r2SCAN+DMFT at 600 K with a fixed double counting, paramagnetic gives Fe$_2$Co$_{13}$ [#139] (double counting: fixed, bands: r2scan, kelvin: 600) a paramagnetic DMFT band gap of 0.0 eV, a largest long-lived local moment of the paramagnet along a single axis from dynamical mean-field theory of 2.32 Bohr magnetons and a maximum DMFT instantaneous local moment √⟨m_z²⟩ of 2.62 Bohr magnetons. the RPA on formation and cohesion (on r2SCAN's orbitals) gives K$_2$LiGaF$_6$ [#225] a RPA formation energy of -3.079 eV per atom. r2SCAN gives La$_3$Rh$_2$In$_3$ [#12] a ΔE$_f$ of -0.79 eV per atom. r2SCAN predicts that a Ti$_5$Rh(0 1 0) slab [#63] has a work function φ of 3.94 eV.